DFT results

Zr2NbN3 in Cmcm by TPSS (remark: doubtful: it includes the strain energy of another functional's geometry) → E_form -1.59 eV atom⁻¹
V3Mn3Tl4O12 in F222, No. 22 by PBE+U → E_form -1.54 eV atom⁻¹
pyrite-type FeSe2 by revTPSS (remark: doubtful: it includes the strain energy of another functional's geometry) → E_form -0.36 eV atom⁻¹; vs measured: FeSe2 (Pnnm): formation enthalpy -108.7 kJ/mol, or -0.37553 eV/atom (298 K)
MgHg4Te5 in I-4m2 by PET-OMat-S (machine-learned potential) → E_form -0.30 eV atom⁻¹